Calculated properties

bixbyite indium(III) oxide, O-site Se, charge +1, spin 1/2, about C1 symmetry, nucleus: In with 6 O at 2.11 to 2.27 Å, 4.48 Å from the atom with the most spin by HSE (remark: this charge is never the stable one) => C_Q(¹¹⁵In) 137 MHz, asymmetry parameter η 0.72, Voronoi spin population of the atom 0.005 electrons, N_s↑ − N_s↓ in the atom's PAW sphere -0.002 electrons, p-orbital spin population in the atom's PAW sphere 0.002 electrons, d contribution to the site's PAW-sphere spin magnetisation 0.005 electrons